Calculated properties

With HSE06, we obtain for an O dangling bond (backed by one Ge) with added H near the interface of GeO2 on Ge(001) (distance from interface 2 into the amorphous GeO2: 5.0 Å) (remark: one site in one model; shallow levels aren't counted; a lower structure may be missing) a charge state stable for all Fermi levels in the Ge band gap of 0.00 e.